Calculated properties

A (01-12) slab of GaAl3O6 (R3, #146) was studied in DFT-r2SCAN, where its E_surf equals 1.85 J m-2.
Within r2SCAN+rVV10, BaLu2Hf4S12 (P-1, #2) is found to have a G-modulus of 26 GPa and a Young's modulus (Y) of 63 GPa.
Within DFT-r2SCAN, a (103) slab of Sc2ZrN (Immm, #71) is found to have an E_surf of 1.43 J m-2.
Within DFT-r2SCAN, a (11-20) slab of MgCo3B2 (P6/mmm, #191) (no spin) is found to have a WF of 4.18 eV.
The (110) surface of PtAlSi (F-43m) was studied in DFT-PBEsol, where its E_surf equals 1.55 J m-2.
Within r2SCAN+rVV10, NaCa2YTe4 (P2/m) is found to have a net magnetic moment μ of 0.00 μB/atom.
Within r2SCAN+U+rVV10, orthorhombic SrCuO2 is found to have a net magnetic moment μ of 0.00 μB/atom.
Within RPBE, the (010) surface of Cu3AsTe4 (Pmn21) is found to have a RPBE adsorption energy of O of 1.79 eV.
Within DFT-r2SCAN, CsNb4O10 (C2/m, #12) is found to have a calculated Eg of 0.00 eV.
Within DFT-r2SCAN, a (1-10) slab of La8PtTa6MoO32 (P1, #1) is found to have an E_surf of 1.21 J m-2.
CaCdHf2O6 (R3, #146) was studied in DFT-HSE06, where its calculated Eg equals 4.78 eV.
Within DFT-HSE06, ZnBe2Te3 (P61, #169) is found to have a calculated Eg^dir of 3.00 eV.
The (001) surface of MgNi2Si2 (I4/mmm) (no spin) was studied in DFT-r2SCAN, where its E_surf equals 1.43 J m-2.
Within r2SCAN+U (on a learned potential's structures, which DFT didn't relax again where its forces were small, with any size correction from that potential's own relaxations), Mg7Fe2O9 (C2, #5) (remark: here with no correction for the supercell's size) is found to have an O vacancy migration barrier along the lowest-energy path of 0.79 eV.
Within r2SCAN+rVV10, CsRb3MgI6 (R-3c, #167) is found to have a heat of formation of -1.59 eV atom⁻¹.
MgPd3Te4 (P-3m1, #164) was studied in DFT-r2SCAN, where its atomic volume equals 22.7 A^3/atom.